Simulation summary

We ran PET-MAD-S 1.6 (machine-learned potential) on Y4GaScN6 (space group C2/m) (remark: doubtful: the cell and its end members may not have kept one structure) and found that its energy of mixing from Y5ScN6 and Ga5ScN6 in the C2/m structure is 73.88 meV/atom.